{"compound": "A-lanthanum(III) oxide", "system": "uniaxial strain ε = +1% along [0001]", "method": "PBE", "energy relative to the unstrained cell [meV/atom]": 0.381, "uniaxial stress, positive in tension [GPa]": 0.914}
{"compound": "Co2Ni3Si10", "space_group": "No. 139", "system": "-1.5% biaxial strain parallel to (001)", "method": "PET-OMat-S (machine-learned potential)", "energy relative to the unstrained cell [meV/atom]": 2.907, "mean in-plane stress, positive in tension [GPa]": -2.438}
{"compound": "La4ZrSi2O12", "space_group": "R-3", "system": "-0.8% biaxial strain in the (0001) plane", "method": "PBEsol", "energy relative to the unstrained cell [meV/atom]": 1.782, "mean in-plane stress, positive in tension [GPa]": -2.813}
{"compound": "TaNb3W4Mo4", "space_group": "Cm", "system": "+3% uniaxial strain along [100], other dimensions held", "method": "SevenNet-0 (machine-learned potential)", "energy relative to the unstrained cell [meV/atom]": 11.53, "uniaxial stress, positive in tension [GPa]": 6.997}
{"compound": "GaNbC2", "space_group": "No. 186", "system": "-1.5% biaxial strain parallel to (11-20)", "method": "WC", "energy relative to the unstrained cell [meV/atom]": 4.070, "mean in-plane stress, positive in tension [GPa]": -3.200}
{"compound": "ordered Mo0.5W0.5Se2", "space_group": "No. 164", "system": "uniaxial strain ε = +2.4% along [11-20]", "method": "MACE-MPA-0+D3(BJ) (machine-learned potential)", "energy relative to the unstrained cell [meV/atom]": 6.052, "uniaxial stress, positive in tension [GPa]": 3.796}
{"compound": "La2TaSbO8", "space_group": "No. 8", "system": "+2% equibiaxial strain in (010), other strain components zero", "method": "PET-OMAD-S+D3(BJ) (machine-learned potential)", "energy relative to the unstrained cell [meV/atom]": 8.109, "mean in-plane stress, positive in tension [GPa]": 4.604}
{"compound": "zincblende cadmium(II) selenide", "system": "+2% equibiaxial strain in (001), other strain components zero", "method": "MACE-MPA-0 (machine-learned potential)", "energy relative to the unstrained cell [meV/atom]": 6.003, "mean in-plane stress, positive in tension [GPa]": 1.535}
{"compound": "PdRuSi2", "space_group": "No. 11", "system": "-1% biaxial strain parallel to (001)", "method": "PBE", "energy relative to the unstrained cell [meV/atom]": 2.885, "mean in-plane stress, positive in tension [GPa]": -3.137}
{"compound": "Ruddlesden-Popper distrontium stannate", "space_group": "No. 139", "system": "+2% equibiaxial strain in (001), other strain components zero", "method": "rigid-ion Morse (force field)", "energy relative to the unstrained cell [meV/atom]": 9.417, "mean in-plane stress, positive in tension [GPa]": 4.736}
{"compound": "Ba2ZrTiO6", "space_group": "P4/mmm", "system": "-0.5% biaxial strain in the (110) plane", "method": "PET-OMAD-S (machine-learned potential)", "energy relative to the unstrained cell [meV/atom]": 0.714, "mean in-plane stress, positive in tension [GPa]": -1.709}
{"compound": "ordered ZnS0.5Se0.5", "space_group": "No. 156", "system": "+1.5% equibiaxial strain in (0001), other strain components zero", "method": "RPBE", "energy relative to the unstrained cell [meV/atom]": 4.011, "mean in-plane stress, positive in tension [GPa]": 1.894}
{"compound": "ordered Cd0.5Zn0.5S", "space_group": "No. 156", "system": "uniaxial strain ε = +0.75% along [1-100]", "method": "Stillinger-Weber (force field)", "energy relative to the unstrained cell [meV/atom]": 0.430, "uniaxial stress, positive in tension [GPa]": 0.829}
{"compound": "Hf2ZrTiO8", "space_group": "P-42m", "system": "+1.6% uniaxial strain along [100]", "method": "MACE-MPA-0+D3(BJ) (machine-learned potential)", "energy relative to the unstrained cell [meV/atom]": 2.654, "uniaxial stress, positive in tension [GPa]": 4.682}
{"compound": "RbKS3", "space_group": "No. 36", "system": "uniaxial strain ε = -3% along [001]", "method": "PET-OMat-S (machine-learned potential)", "energy relative to the unstrained cell [meV/atom]": 1.143, "uniaxial stress, positive in tension [GPa]": -0.427}
{"compound": "TiSTe", "system": "atomically thin sheet, uniaxial Δa/a0 = +3% at fixed transverse dimensions, with a the shortest lattice vector", "method": "r²SCAN+SOC", "energy relative to the unstrained cell [meV/atom]": 6.424, "uniaxial stress, positive in tension [N/m]": 1.835}
{"compound": "Ge5Si3", "space_group": "P3m1", "system": "+2% biaxial strain in the (0001) plane", "method": "AM05", "energy relative to the unstrained cell [meV/atom]": 9.841, "mean in-plane stress, positive in tension [GPa]": 3.441}
{"compound": "fluorite cerium(IV) oxide", "system": "strained +3% in shear between [110] and [001]", "method": "PET-OMat-S (machine-learned potential)", "energy relative to the unstrained cell [meV/atom]": 1.918, "shear stress [GPa]": 1.485}
{"compound": "SnSi3O8", "space_group": "Immm", "system": "-2% biaxial strain in the (001) plane", "method": "SevenNet-l3i5 (machine-learned potential)", "energy relative to the unstrained cell [meV/atom]": 17.53, "mean in-plane stress, positive in tension [GPa]": -16.03}
{"compound": "PbGe5", "space_group": "C2/m", "system": "+3% uniaxial strain along [100]", "method": "PBEsol", "remark": "doubtful", "energy relative to the unstrained cell [meV/atom]": 5.502}
{"compound": "Bi3TeSe2", "space_group": "No. 164", "system": "-3% biaxial strain parallel to (0001)", "method": "PET-OMat-S+D3(BJ) (machine-learned potential)", "energy relative to the unstrained cell [meV/atom]": 7.100, "mean in-plane stress, positive in tension [GPa]": -1.376}
{"compound": "ordered PdGe0.5Si0.5", "space_group": "No. 4", "system": "+3% biaxial strain parallel to (100)", "method": "PET-OMAD-S (machine-learned potential)", "energy relative to the unstrained cell [meV/atom]": 9.533, "mean in-plane stress, positive in tension [GPa]": 3.322}
{"compound": "WSiC2", "space_group": "P63mc", "system": "-3.6% biaxial strain in the (10-10) plane, other dimensions held", "method": "PET-MAD-S 1.6 (machine-learned potential)", "energy relative to the unstrained cell [meV/atom]": 60.59, "mean in-plane stress, positive in tension [GPa]": -25.74}
{"compound": "YSc2InN4", "space_group": "P4mm", "system": "-2.25% biaxial strain in the (001) plane", "method": "PBEsol", "energy relative to the unstrained cell [meV/atom]": 14.10, "mean in-plane stress, positive in tension [GPa]": -8.217}
{"compound": "Rb2NaAgTi2O6", "space_group": "No. 5", "system": "strained +4.5% in shear between [001] and [010]", "method": "r²SCAN", "energy relative to the unstrained cell [meV/atom]": 2.382, "shear stress [GPa]": 1.169}
{"compound": "tetragonal lead titanium oxide", "system": "uniaxial strain ε = +2.4% along [001]", "method": "SevenNet-l3i5 (machine-learned potential)", "energy relative to the unstrained cell [meV/atom]": 0.832, "uniaxial stress, positive in tension [GPa]": 0.805}
{"compound": "TaNbO5", "space_group": "No. 6", "system": "uniaxial strain ε = +1.5% along [001]", "method": "CHGNet 0.3.0+D3(BJ) (machine-learned potential)", "remark": "doubtful", "energy relative to the unstrained cell [meV/atom]": 0.956, "uniaxial stress, positive in tension [GPa]": 1.560}
{"compound": "vacancy-ordered double perovskite cesium hexachlorotellurate(IV)", "system": "+1% biaxial strain parallel to (001)", "method": "PET-MAD-S 1.6+D3(BJ) (machine-learned potential)", "energy relative to the unstrained cell [meV/atom]": 0.288, "mean in-plane stress, positive in tension [GPa]": 0.164}
{"compound": "γ-tungstic oxide", "system": "+1% biaxial strain parallel to (001)", "method": "CHGNet 0.3.0 (machine-learned potential)", "remark": "doubtful", "energy relative to the unstrained cell [meV/atom]": 2.471, "mean in-plane stress, positive in tension [GPa]": 2.434}
{"compound": "orthorhombic nickel monogermanide", "system": "uniaxial strain ε = +1% along [010]", "method": "PET-OMAD-S (machine-learned potential)", "energy relative to the unstrained cell [meV/atom]": 0.205, "uniaxial stress, positive in tension [GPa]": 0.496}
{"compound": "Fe9PtPd2", "space_group": "No. 65", "system": "strained +1.8% in shear between [100] and [010]", "method": "PET-OMat-S (machine-learned potential)", "energy relative to the unstrained cell [meV/atom]": -0.112, "shear stress [GPa]": 0.169}
{"compound": "LaY2LuO6", "space_group": "No. 156", "system": "+4.5% axial strain along [0001] at fixed cross-section", "method": "SevenNet-0+D3(BJ) (machine-learned potential)", "energy relative to the unstrained cell [meV/atom]": 13.21, "uniaxial stress, positive in tension [GPa]": 6.578}